First-principles data

LiMgRhSn in F-43m / r2SCAN meta-GGA / bulk elastic modulus: 98 GPa
CaLa3Sb4S12 in P1 / r2SCAN meta-GGA / volume per atom: 24.9 Å^3/atom
Mg2Be3Te5 in P21 / r²SCAN+rVV10 / heat of formation: -0.65 eV/atom
B2TeO6 in P21/c, No. 14, (010) facet / r²SCAN+D4 / γ_surf: 0.80 J m-2
MgBeSi2N4 in Pc, No. 7, (010) facet / r2SCAN meta-GGA / ionization potential (IP): 4.93 eV
Ti16Ru15Sb in Fm-3m, No. 225 / r2SCAN meta-GGA / heat of formation: -0.76 eV/atom
Co2MoAl in Fm-3m, elements: metals / r2SCAN meta-GGA / energy cost of the most favourable interchange of two atoms of different species: 0.20 eV
Ga16Al15Si2As31 in P1 / derived from HSE06, and from the study of doping limits (r²SCAN, against HSE06's band edges) / energy difference between the n-type and p-type doping limits: 0.46 eV